Computed values

With DD-r²SCAN, we obtain for a carbon-for-silicon substitution neighboring an oxygen-site vacancy in alpha-quartz SiO2 in P3_221, No. 154 (overall spin moment 0 μB when the defect charge is +2, 1 μB when it is +1, metastable arrangement when it is +2) (remark: one charge is never the lowest (negative U); the carrier changes its orbital on the way; one vibration describes it poorly; such barriers missed their lab check, and real ones can be far lower) a classical capture barrier from the configuration-coordinate curves (hole capture at charge +1) of 0.90 eV and a Marcus capture barrier (hole capture at charge +1) of 0.35 eV.

Calculations on interstitial W in monoclinic HfO2 in P21/c (net spin 1 μB at charge +1 and 0 μB at charge 0) with DFT-r2SCAN (remark: the spin is unsure; such barriers missed their lab check, and real ones can be far lower) yield a classical capture barrier from the configuration-coordinate curves (electron capture at charge +1) of 0.01 eV and a Marcus capture barrier (electron capture at charge +1) of 0.01 eV.

With DFT-HSE06, we obtain for a nickel-for-gallium substitution in GaSb (overall spin moment 2 μB when the defect charge is -1, 1 μB when it is -2) (remark: such barriers missed their lab check, and real ones can be far lower) a classical capture barrier from the configuration-coordinate curves (electron capture at charge -1) of 0.01 eV, a Marcus capture barrier (electron capture at charge -1) of 0.01 eV and a Marcus capture barrier (hole capture at charge -2) of 0.53 eV.

With DFT-HSE06, we obtain for a boron-vacancy complex in Ge (overall spin moment 1 μB when the defect charge is -2, 0 μB when it is -3) (remark: the pair isn't bound at some charges; less sure for a partly filled level; depends on the cell's size; such barriers missed their lab check, and real ones can be far lower) a classical capture barrier from the configuration-coordinate curves (electron capture at charge -2) of 0.04 eV, a Marcus capture barrier (electron capture at charge -2) of 0.07 eV and a Marcus capture barrier (hole capture at charge -3) of 1.31 eV.

Calculations on Sb on Cd's site in zinc-blende CdTe in F-43m (net spin 1 μB at charge +2 and 0 μB at charge +1) with DD-r²SCAN (remark: such barriers missed their lab check, and real ones can be far lower) yield a classical capture barrier from the configuration-coordinate curves (electron capture at charge +2) of 1.54 eV, a Marcus capture barrier (electron capture at charge +2) of 2.11 eV, a classical capture barrier from the configuration-coordinate curves (hole capture at charge +1) of 0.00 eV and a Marcus capture barrier (hole capture at charge +1) of 0.00 eV.

Calculations on Fe on Hf's site in HfZrO4 in Pc (net spin 5 μB at charge +1 and 6 μB at charge 0) with DFT-HSE06 (remark: the same atoms are lower as another defect; the spin is unsure; the host also self-traps holes; such barriers missed their lab check, and real ones can be far lower) yield a classical capture barrier from the configuration-coordinate curves (hole capture at charge 0) of 0.03 eV and a Marcus capture barrier (hole capture at charge 0) of 0.05 eV.

With DFT-r2SCAN, we obtain for a carbon-for-oxygen substitution in hexagonal La2O3 (overall spin moment 0 μB when the defect charge is +4, 1 μB when it is +3, metastable arrangement when it is +4) (remark: one charge is never the lowest (negative U); the host also self-traps holes; such barriers missed their lab check, and real ones can be far lower) a classical capture barrier from the configuration-coordinate curves (hole capture at charge +3) of 0.11 eV and a Marcus capture barrier (hole capture at charge +3) of 0.11 eV.

Calculations on an iron-for-silicon substitution in 4H-SiC (at the h site of Si, total magnetic moment 4 μ_B for q = 0 and 5 μ_B for q = -1) with DFT-r2SCAN (remark: such barriers missed their lab check, and real ones can be far lower) yield a classical capture barrier from the configuration-coordinate curves (electron capture at charge 0) of 1.40 eV, a Marcus capture barrier (electron capture at charge 0) of 1.95 eV and a Marcus capture barrier (hole capture at charge -1) of 0.28 eV.

With DD-r²SCAN, we obtain for Re on Ti's site in rutile TiO2 in P42/mnm (net spin 3 μB at charge 0 and 4 μB at charge -1) (remark: the spin is unsure; depends on the cell's size; from an extrapolated curve; such barriers missed their lab check, and real ones can be far lower) a classical capture barrier from the configuration-coordinate curves (electron capture at charge 0) of 0.06 eV and a Marcus capture barrier (electron capture at charge 0) of 0.06 eV.

With DFT-r2SCAN, we obtain for a technetium-for-aluminum substitution in AlN (overall spin moment 4 μB when the defect charge is 0, 5 μB when it is -1, metastable arrangement when it is 0) (remark: such barriers missed their lab check, and real ones can be far lower) a classical capture barrier from the configuration-coordinate curves (electron capture at charge 0) of 0.27 eV, a Marcus capture barrier (electron capture at charge 0) of 0.28 eV and a Marcus capture barrier (hole capture at charge -1) of 1.50 eV.

Calculations on a nitrogen-for-sulfur substitution in sphalerite (ZnS) (overall spin moment 0 μB when the defect charge is +1, 1 μB when it is 0) with DFT-r2SCAN (remark: it has rearranged away from the named sites; the carrier changes its orbital on the way; one vibration describes it poorly; one charge would lose its carrier to a band; such barriers missed their lab check, and real ones can be far lower) yield a classical capture barrier from the configuration-coordinate curves (hole capture at charge 0) of 1.21 eV.

With DFT-HSE06, we obtain for Sb on Si's site next to interstitial C in diamond cubic Si in Fd-3m (net spin 1 μB at charge 0 and 0 μB at charge -1) (remark: such barriers missed their lab check, and real ones can be far lower) a classical capture barrier from the configuration-coordinate curves (electron capture at charge 0) of 0.02 eV, a Marcus capture barrier (electron capture at charge 0) of 0.01 eV and a Marcus capture barrier (hole capture at charge -1) of 1.03 eV.

With DFT-HSE06, we obtain for a carbon-for-oxygen substitution neighboring an interstitial hydrogen atom in beta-Ga2O3 in C2/m, No. 12 (3-fold Ga-coordinated O site, mean distance 1.91 Å, total magnetic moment 1 μB for q = +2 and 0 μB for q = +1, metastable configuration for q = +1) (remark: it has rearranged away from the named sites; one charge is never the lowest (negative U); the host also self-traps holes; such barriers missed their lab check, and real ones can be far lower) a classical capture barrier from the configuration-coordinate curves (hole capture at charge +1) of 0.09 eV and a Marcus capture barrier (hole capture at charge +1) of 0.01 eV.

With DD-r²SCAN, we obtain for Ag on In's site in bixbyite In2O3 in Ia-3 (on the In site with 6 O neighbours at a mean 2.19 Å, net spin 1 μB at charge +1 and 0 μB at charge 0, in a metastable form at charge +1) (remark: the host also self-traps holes; such barriers missed their lab check, and real ones can be far lower) a classical capture barrier from the configuration-coordinate curves (hole capture at charge 0) of 0.08 eV and a Marcus capture barrier (hole capture at charge 0) of 0.04 eV.

Calculations on interstitial Al in α-Al2O3 in R-3c (net spin 0 μB at charge +3 and 1 μB at charge +2) with DFT-r2SCAN (remark: one charge is never the lowest (negative U); such barriers missed their lab check, and real ones can be far lower) yield a classical capture barrier from the configuration-coordinate curves (hole capture at charge +2) of 1.25 eV.

Calculations on B on Si's site next to a vacancy of Si in zinc-blende SiGe in F-43m (an ordered alloy, net spin 1 μB at charge -2 and 0 μB at charge -3) with DD-r²SCAN (remark: the spin is unsure; the same atoms are lower as another defect; a lower electronic state was found; the pair isn't bound at some charges; a real capture probably passes through an excited state; from an extrapolated curve; such barriers missed their lab check, and real ones can be far lower) yield a classical capture barrier from the configuration-coordinate curves (hole capture at charge -3) of 1.60 eV.

With DFT-r2SCAN, we obtain for an oxygen-for-arsenic substitution neighboring a gallium-site vacancy in GaAs (overall spin moment 2 μB when the defect charge is 0, 1 μB when it is -1) (remark: from an extrapolated curve; such barriers missed their lab check, and real ones can be far lower) a classical capture barrier from the configuration-coordinate curves (electron capture at charge 0) of 1.44 eV, a Marcus capture barrier (electron capture at charge 0) of 2.20 eV, a classical capture barrier from the configuration-coordinate curves (hole capture at charge -1) of 0.00 eV and a Marcus capture barrier (hole capture at charge -1) of 0.01 eV.

With DFT-HSE06, we obtain for a tin-for-zinc substitution neighboring an interstitial hydrogen atom in ZnO (overall spin moment 0 μB when the defect charge is +3, 1 μB when it is +2, metastable arrangement when it is +3) (remark: one charge is never the lowest (negative U); the pair isn't bound at some charges; one vibration describes it poorly; such barriers missed their lab check, and real ones can be far lower) a classical capture barrier from the configuration-coordinate curves (hole capture at charge +2) of 0.12 eV.

Calculations on Mn on Mg's site in MgO in Fm-3m (net spin 4 μB at charge +1 and 5 μB at charge 0) with DFT-r2SCAN (remark: from an extrapolated curve; such barriers missed their lab check, and real ones can be far lower) yield a classical capture barrier from the configuration-coordinate curves (electron capture at charge +1) of 0.47 eV and a classical capture barrier from the configuration-coordinate curves (hole capture at charge 0) of 0.14 eV.

Calculations on a silicon-for-gallium substitution neighboring an interstitial fluorine atom in ZnGaInO4 in P2/m, No. 10 (cation-ordered cell, M = 1 μB at charge +1, M = 0 μB at charge 0, metastable structure in charge state 0) with DFT-r2SCAN (remark: the same atoms are lower as another defect; one vibration describes it poorly; one charge would lose its carrier to a band; such barriers missed their lab check, and real ones can be far lower) yield a classical capture barrier from the configuration-coordinate curves (electron capture at charge +1) of 0.15 eV.

With DFT-r2SCAN, we obtain for a nickel-for-boron substitution in cubic BN (overall spin moment 2 μB when the defect charge is +1, 3 μB when it is 0) (remark: such barriers missed their lab check, and real ones can be far lower) a classical capture barrier from the configuration-coordinate curves (hole capture at charge 0) of 0.02 eV and a Marcus capture barrier (hole capture at charge 0) of 0.02 eV.

Calculations on Sr on Zr's site in monoclinic ZrO2 in P21/c (net spin 0 μB at charge 0 and 1 μB at charge -1, in a metastable form at charge 0) with DFT-HSE06 (remark: one charge is never the lowest (negative U); the carrier changes its orbital on the way; from an extrapolated curve; such barriers missed their lab check, and real ones can be far lower) yield a classical capture barrier from the configuration-coordinate curves (electron capture at charge 0) of 0.00 eV and a Marcus capture barrier (electron capture at charge 0) of 0.04 eV.

Calculations on Cr on Al's site in zinc-blende AlAs in F-43m (net spin 2 μB at charge +1 and 3 μB at charge 0) with DFT-HSE06 (remark: may be a broken-symmetry spin state; from an extrapolated curve; such barriers missed their lab check, and real ones can be far lower) yield a classical capture barrier from the configuration-coordinate curves (hole capture at charge 0) of 0.04 eV.

Calculations on a beryllium-vacancy complex in cubic diamond (C) (overall spin moment 2 μB when the defect charge is -2, 1 μB when it is -3) with HISS (remark: an unsure charge correction; from an extrapolated curve; such barriers missed their lab check, and real ones can be far lower) yield a classical capture barrier from the configuration-coordinate curves (electron capture at charge -2) of 0.25 eV.

With HISS, we obtain for a phosphorus-for-nitrogen substitution neighboring a gallium-site vacancy in GaN (overall spin moment 1 μB when the defect charge is 0, 0 μB when it is -1) (remark: the same atoms are lower as another defect; it has rearranged away from the named sites; the carrier changes its orbital on the way; one vibration describes it poorly; such barriers missed their lab check, and real ones can be far lower) a classical capture barrier from the configuration-coordinate curves (electron capture at charge 0) of 0.84 eV, a Marcus capture barrier (electron capture at charge 0) of 0.27 eV and a Marcus capture barrier (hole capture at charge -1) of 0.59 eV.